Q: What does r2SCAN-D4/SMD//B3LYP-D4 with 12 explicit outer waters give for [ZnF2(H2O)4](aq) ⇌ [ZnF2(OH)(H2O)]⁻(aq) + 2 H2O + H⁺(aq) (remark: the same calculation in ωB97M-V/SMD missed its lab check; the method's mean absolute error on like measurements is 2.6 log units)?
A: The acid dissociation constant (pKa) at 25 °C is 9.3.

Q: What does B2GP-PLYP-D3(BJ)//ωB97X-D3(BJ) give for the electron-induced heterolytic cleavage SiCl3(SH) → SiCl2(SH)⁺ + Cl⁻ in the gas phase (remark: not checked against measurements)?
A: The 0 K thermochemical threshold energy is 8.40 eV.

Q: What does ωB97X-D3(BJ) give for gaseous Ir(C2H4)2Cl?
A: The electric dipole moment is 3.87 D.

Task: estimate the r2SCAN result for an O atom (bonded to 1 In, 1 Ga and 1 Zn at 1.87 to 2.12 Å) in amorphous InGaZnO4 (cooled at 3 K/ps) (defect-free, quenched sample 3) (remark: such values missed their lab check; a learned potential made the glass).
Answer: nuclear quadrupole coupling constant C_Q of ¹⁷O 3.36 MHz and EFG tensor asymmetry 0.40